{"formula": "Mg₆O₂S₃SeTe₂Zn₂", "sg": "Pmm2, orthorhombic", "xc": "DFT-PBEsol", "remark": "doubtful: the cell and its end members may not have kept one structure", "ΔH_mix relative to Zn₈S₃O₂SeTe₂ (Pmm2) and Mg₈S₃O₂SeTe₂ (Pmm2) [meV/atom]": 53.94}